According to DFT-PBEsol, a neutral vacancy on the Al sublattice (VAl) (site 4 of 5) in tetragonal Ba₂Al₇Ge in P4̄m2 (40-atom cell, from the pure elements) has an energy of formation of 0.94 eV.
According to hybrid DFT (HSE06), a neutral Zn-on-Na antisite (ZnNa) in hexagonal NaZnP in P6₃/mmc (24-atom cell, from the pure elements) (remark: doubtful: it includes the strain energy of another functional's geometry) has an energy of formation of 2.34 eV.
According to r2SCAN+SOC, a neutral Te-on-Cd antisite (TeCd) in monoclinic Mg₂Cd₂HgTe₅ in C2 (30-atom cell, from the pure elements) (remark: doubtful: it includes the strain energy of another functional's geometry) has an energy of formation of 2.46 eV.
At the DFT-PBEsol level, a neutral Ag-on-Ru antisite (AgRu) in orthorhombic RuAgCuO₄ in Imma (28-atom cell, from the pure elements) (remark: doubtful) shows an energy of formation of 2.15 eV.